the CdSe(110) [F4̄3m]/ScNiBi(110) [F4̄3m] interface was studied in r2SCAN+rVV10, where its work per unit area to separate the interface into two free surfaces equals 1.50 J/m^2, its shortest interatomic distance across the interface equals 2.42 Å and its interface dipole potential equals 0.464 eV. Fd-3m Si(111) on Pmn21 Ag3PS4(010) was studied in r2SCAN+rVV10 with HSE06 band edges, where its VBM of Si relative to Ag₃PS₄ equals 0.456 eV and its CBM of Si relative to Ag₃PS₄ equals -0.725 eV. Within r2SCAN+rVV10 with HSE06 band edges, Pnma TcP3(100) on P-3m1 MgAl2C2(10-11) is found to have a VBM of TcP₃ relative to MgAl₂C₂ of 0.763 eV and a CBM of TcP₃ relative to MgAl₂C₂ of -0.813 eV. the TiO₂(101) (anatase structure)–Sb(0001) interface was studied in r2SCAN+rVV10 (remark: this method failed a lab check: a work of adhesion's change between two substrates), where its reversible work per unit area to separate the interface into two free surfaces equals 0.340 J/m^2, its metal–substrate work of adhesion Wa (not exceeding 2σ_metal) equals 0.337 J/m^2 and its contact angle equals 83.1 degrees. PtSi3 on amorphous HfSiO4 was studied in r2SCAN meta-GGA (remark: a learned potential made the glass; this method failed a lab check: effective work function on HfO₂), where its Φm,eff equals 4.25 eV. the Sb₂Te₃(0001) [R3̄m]/NaN₃(011̄2) [R3̄m] interface was studied in r2SCAN+rVV10, where its work per unit area to separate the interface into two free surfaces equals 0.236 J/m^2, its shortest interatomic distance across the interface equals 3.32 Å and its interface dipole potential equals 0.245 eV. P213 FeSi(110) on F-43m ZnSe(110) was studied in r2SCAN+rVV10, where its work per unit area to separate the interface into two free surfaces equals 1.24 J/m^2, its shortest interatomic distance across the interface equals 2.27 Å and its interface dipole potential equals 0.249 eV. Within HSE06 with r2SCAN's spin-orbit shift, a bilayer with In2Se3-oct on top of GaS is found to have a calculated bandgap of GaS of 3.30 eV and a calculated bandgap of In₂Se₃-oct of 1.50 eV. the MgTiO₃(011̄2) [R3̄]/WSe₂(0001) [P6₃/mmc] heterointerface, fit 2 was studied in r2SCAN+rVV10 with HSE06 band edges, where its VBM of MgTiO₃ relative to WSe₂ equals -2.32 eV and its CBM of MgTiO₃ relative to WSe₂ equals 1.53 eV. P-3m1 Ba5Ta4O15(0001) on Pn-3m Cu2O(111) was studied in r2SCAN+rVV10 with HSE06 band edges, where its VBM of Ba₅Ta₄O₁₅ relative to Cu₂O equals -2.70 eV and its CBM of Ba₅Ta₄O₁₅ relative to Cu₂O equals -0.304 eV. the ZrSi₂(010) [Cmcm]/La₂O₂Se(011̄1) [P3̄m1] interface was studied in r2SCAN+rVV10, where its shortest interatomic distance across the interface equals 2.19 Å and its interface dipole potential equals 1.67 eV. a WSi₂(101) [I4/mmm]/SiSe₂(110) [Ibam] Schottky contact was studied in r2SCAN+rVV10 with HSE06 band edges (remark: this method failed a lab check: a barrier's change between two metals on one substrate), where its φBn equals 0.403 eV and its φBp equals 2.25 eV. Ga₂CaSb₂O₇ in R32, #155 was studied in r2SCAN meta-GGA, where its density ρ equals 4.67 g cm⁻³, its E_compound − E_competing phases equals 56 meV/atom and its energy of cohesion equals 4.72 eV per atom. Within r2SCAN+rVV10 with HSE06 band edges, Mo0.25W0.75Se2 on ZrS2 (remark: this method failed a lab check: barrier for holes) is found to have a VBM of ZrS₂ relative to Mo₀.₂₅W₀.₇₅Se₂ of -1.58 eV. Within r2SCAN+rVV10 with HSE06 band edges, a Na(110) [Im3̄m]/CuBSe₂(101) [I4̄2d] Schottky contact (remark: this method failed a lab check: a barrier's change between two metals on one substrate) is found to have a φBn of 1.34 eV and a φBp of 1.01 eV. Within r2SCAN+rVV10, Fd-3m Ge(100) on Fm-3m CaS(100), fit 2 is found to have a work per unit area to separate the interface into two free surfaces of 0.580 J/m^2, a shortest interatomic distance across the interface of 2.46 Å and an interface dipole potential of 1.45 eV. the LaInO₃(100) (orthorhombic perovskite structure)–Pt(001) interface was studied in r2SCAN+rVV10, where its interfacial separation equals 1.88 Å. Al3Sc(111) on Ti-ended Ti3SiC2(0001) (312 MAX structure) was studied in r2SCAN+rVV10, where its reversible work per unit area to separate the interface into two free surfaces equals 3.60 J/m^2, its metal–substrate work of adhesion Wa (not exceeding 2σ_metal) equals 3.00 J/m^2, its contact angle equals 0 degrees and its interfacial separation equals 2.48 Å. Within r2SCAN+rVV10 with HSE06 band edges, the PdSe₂(001) [Pbca]/GaAs(100) [F4̄3m] heterointerface, fit 2 is found to have a VBM of PdSe₂ relative to GaAs of 0.150 eV. the Pt(110) [Fm3̄m]/Zr₅Ge₃(101̄0) [P6₃/mcm] interface was studied in r2SCAN+rVV10, where its work per unit area to separate the interface into two free surfaces equals 5.50 J/m^2, its shortest interatomic distance across the interface equals 2.45 Å and its work function difference (Pt minus Zr₅Ge₃) equals 1.84 eV. Within r2SCAN+rVV10, the Li(110) [Im3̄m]/Sn(100) [I4₁/amd] interface is found to have a work per unit area to separate the interface into two free surfaces of 1.56 J/m^2, a shortest interatomic distance across the interface of 2.76 Å and a work function difference (Li minus Sn) of -0.787 eV. Within r2SCAN meta-GGA, Ga₃Co₄V in I4/mmm, #139 (remark: the magnetic order is undecided) is found to have a net magnetization of 0.0 μB per atom. R-3m Sr3P2O8(01-12) on P21/c TaON(100) was studied in r2SCAN+rVV10 with HSE06 band edges, where its VBM of Sr₃P₂O₈ relative to TaON equals -0.276 eV and its CBM of Sr₃P₂O₈ relative to TaON equals 4.18 eV. the Ag(111) [Fm3̄m]/Ta₃S₂(010) [Aem2] interface was studied in r2SCAN+rVV10, where its work per unit area to separate the interface into two free surfaces equals 0.704 J/m^2, its shortest interatomic distance across the interface equals 2.62 Å and its work function difference (Ag minus Ta₃S₂) equals -0.378 eV.